Simulation summary

Compound	Space group	Case	measured	Theory	Electron affinity [eV]
zinc-blende GaP	F-43m	(100) surface, ending in half a plane of Ga over P, from the bulk band edges	electron affinity = 3.4 eV ((100) face, cleaned and annealed surface, UV photoemission)	HSE06 hybrid DFT	3.0